Q: What does DFT (LDA) give for Rb₂MgGeO₄ [I4̄]?
A: The C44 is 30.19 GPa, the ω_max(Γ) of the simulation cell is 763.8 1/cm, the Hill-averaged Poisson ratio is 0.323, the vL (polycrystal) is 4.865 km/s, the vt (polycrystal) is 2.486 km/s and the θD from the mean sound velocity is 331.0 K.

Q: What does DFT-PBEsol give for HfZrMoIr [P4mm]?
A: The C44 is 73.98 GPa.

Q: What does MACE-MPA-0 (machine-learned potential) give for AuRhS₂ [R3̄m]?
A: The C44 is 13.81 GPa, the Hill-averaged Poisson ratio is 0.356, the vL (polycrystal) is 3.861 km/s, the vt (polycrystal) is 1.827 km/s and the θD from the mean sound velocity is 226.7 K.

Task: estimate the AM05 result for LiAu₂Si [Fm3̄m].
Answer: C44 55.64 GPa and Hill-averaged Poisson ratio 0.377

Q: What does PET-OMAD-S (machine-learned potential) give for SrMgZn [P4/nmm]?
A: The C44 is 18.33 GPa, the Hill-averaged Poisson ratio is 0.291, the vL (polycrystal) is 3.554 km/s, the vt (polycrystal) is 1.930 km/s and the θD from the mean sound velocity is 213.2 K.

Q: What does SevenNet-l3i5+D3(BJ) (machine-learned potential) give for Ge₄SF₆ [R3]?
A: The C44 is 5.61 GPa and the Hill-averaged Poisson ratio is 0.368.

Q: What does PET-OMAD-S (machine-learned potential) give for Cd3HgTe4 [P-4m2]?
A: The C44 is 18.36 GPa, the Hill-averaged Poisson ratio is 0.359, the vL (polycrystal) is 2.992 km/s, the vt (polycrystal) is 1.404 km/s and the θD from the mean sound velocity is 144.7 K.

Task: estimate the PET-MAD-S 1.6+D3(BJ) (machine-learned potential) result for InScO₃ [R32].
Answer: C44 80.28 GPa, Hill-averaged Poisson ratio 0.314, vL (polycrystal) 7.090 km/s, vt (polycrystal) 3.690 km/s and θD from the mean sound velocity 535.1 K

Task: estimate the DFT-PBEsol result for HfRe [Pm3̄m].
Answer: C44 82.64 GPa, ħω_p (directional average) 7.771 eV, bulk resistivity × MFP, directional mean 6.898 10⁻¹⁶ Ω m², Hill-averaged Poisson ratio 0.327, vL (polycrystal) 4.361 km/s and vt (polycrystal) 2.210 km/s

Task: estimate the SevenNet-l3i5 (machine-learned potential) result for BaY₂S₃ [P3̄m1].
Answer: C44 49.58 GPa, Hill-averaged Poisson ratio 0.304, vL (polycrystal) 4.909 km/s, vt (polycrystal) 2.603 km/s and θD from the mean sound velocity 298.7 K

Q: What does EAM (force field) give for PtAl4 [R-3m] (remark: doubtful: it relaxed to a cell whose proportions differ from the given one's by over 8%)?
A: The C44 is 35.30 GPa, the Hill-averaged Poisson ratio is 0.331, the vL (polycrystal) is 4.893 km/s, the vt (polycrystal) is 2.458 km/s and the θD from the mean sound velocity is 326.9 K.

Q: What does DFT-PBEsol give for NbCo₄Ag [F4̄3m]?
A: The C44 is 104.4 GPa, the highest spin magnetic moment among all atomic sites is 0.898 μ_B, the Hill-averaged Poisson ratio is 0.304, the vL (polycrystal) is 5.870 km/s, the vt (polycrystal) is 3.117 km/s and the θD from the mean sound velocity is 450.6 K.

Q: What does PET-MAD-S 1.6 (machine-learned potential) give for Rb₃AuI₂ [I4/mmm]?
A: The C44 is 2.89 GPa, the Hill-averaged Poisson ratio is 0.264, the vL (polycrystal) is 2.080 km/s, the vt (polycrystal) is 1.179 km/s and the θD from the mean sound velocity is 107.5 K.

Task: estimate the DFT-PBEsol result for TiAuNiAl [F-43m].
Answer: C44 63.12 GPa, ħω_p (directional average) 4.357 eV, bulk resistivity × MFP, directional mean 11.13 10⁻¹⁶ Ω m² and Hill-averaged Poisson ratio 0.427

Task: estimate the PET-MAD-S 1.6 (machine-learned potential) result for NbW₂RuN₄ [P3m1].
Answer: C44 133.7 GPa, Hill-averaged Poisson ratio 0.305, vL (polycrystal) 5.889 km/s, vt (polycrystal) 3.120 km/s and θD from the mean sound velocity 478.1 K

Task: estimate the PET-OMAD-S (machine-learned potential) result for Cs3KSe2 [P-4m2].
Answer: C44 4.40 GPa, Hill-averaged Poisson ratio 0.343, vL (polycrystal) 2.451 km/s, vt (polycrystal) 1.198 km/s and θD from the mean sound velocity 112.6 K

Q: What does PET-OMAD-S (machine-learned potential) give for Cu₆InAl [P6̄m2]?
A: The C44 is 46.95 GPa, the Hill-averaged Poisson ratio is 0.334, the vL (polycrystal) is 4.687 km/s, the vt (polycrystal) is 2.343 km/s and the θD from the mean sound velocity is 334.1 K.

Task: estimate the DFT-PBEsol result for CdHg₃STe₃ [R3m].
Answer: C44 9.94 GPa, Hill-averaged Poisson ratio 0.369, vL (polycrystal) 2.877 km/s, vt (polycrystal) 1.312 km/s and θD from the mean sound velocity 138.6 K

Q: What does PET-OMAD-S (machine-learned potential) give for MgNb₂Ir₃ [P4/mmm]?
A: The C44 is 104.0 GPa, the Hill-averaged Poisson ratio is 0.332, the vL (polycrystal) is 4.620 km/s, the vt (polycrystal) is 2.318 km/s and the θD from the mean sound velocity is 311.3 K.

Q: What does PET-MAD-S 1.6 (machine-learned potential) give for Na₂LiInCl₆ [R3]?
A: The C44 is 5.69 GPa, the ω_max(Γ) of the simulation cell is 283.5 1/cm, the Hill-averaged Poisson ratio is 0.269, the vL (polycrystal) is 3.290 km/s, the vt (polycrystal) is 1.851 km/s and the θD from the mean sound velocity is 209.3 K.

Q: What does PET-OMat-S (machine-learned potential) give for In₄PAs₂Sb [I4̄2m]?
A: The C44 is 33.87 GPa, the Hill-averaged Poisson ratio is 0.273, the calculated Vickers hardness (empirical relation) is 3.787 GPa, the vL (polycrystal) is 3.927 km/s, the vt (polycrystal) is 2.195 km/s and the θD from the mean sound velocity is 233.2 K.

Q: What does PET-OMat-S (machine-learned potential) give for In₅B₂PSb₆ [R3m]?
A: The C44 is 17.21 GPa, the Hill-averaged Poisson ratio is 0.314, the calculated Vickers hardness (empirical relation) is 2.913 GPa, the vL (polycrystal) is 3.614 km/s, the vt (polycrystal) is 1.881 km/s and the θD from the mean sound velocity is 202.8 K.

Task: estimate the MACE-MPA-0 (machine-learned potential) result for NbCu2Al [P4mm].
Answer: C44 114.9 GPa, Hill-averaged Poisson ratio 0.321, vL (polycrystal) 5.704 km/s, vt (polycrystal) 2.932 km/s and θD from the mean sound velocity 404.9 K

Q: What does rVV10 give for MgGa2Te4 [R-3m]?
A: The C44 is 10.23 GPa and the Hill-averaged Poisson ratio is 0.296.